Computed values

4H-silicon carbide, Mg–B complex (Mg_Si–B_Si), 4H polytype, charge -1, spin 1, on the quasi-cubic site of Si and the quasi-cubic site of Si, about C1 symmetry, nucleus: Si with 4 C at 1.88 to 1.90 Å, 1.88 Å from the atom with the most spin / DD-PBE0 on HSE06 geometries (remark: the ground state is unsure; the isotropic part lacks core polarization) / isotropic ²⁹Si hyperfine coupling a: 15.4 MHz / axial ²⁹Si hyperfine coupling b (A∥ = a + 2b): -0.52 MHz
diamond cubic silicon, Na–Au complex (Naᵢ–Au_Si), charge +1, spin 1/2, about Cs symmetry, nucleus: Si with 3 Si at 2.28 to 2.47 Å, 1 Au at 2.49 Å and 1 Na at 2.57 Å, 3.84 Å from the atom with the most spin / r2SCAN on HSE06 geometries (remark: the ground state is unsure; rough, as it's sensitive to the k-mesh; the isotropic part lacks core polarization) / isotropic ²⁹Si hyperfine coupling a: 19.7 MHz / axial ²⁹Si hyperfine coupling b (A∥ = a + 2b): 3.01 MHz